First-principles data

ωB97M-V//r2SCAN+rVV10 run on a-SiO2 surface terminated by 4.1 Si-CH3 nm⁻², Mo(CO)6 adsorbed, 1.45 nm² surface unit cell (remark: not checked against measurements; one patch of a glass that a learned potential made; the slab may have a lower form) finished: molecular adsorption energy, E(surface + molecule) − E(surface) − E(molecule) = -0.59 eV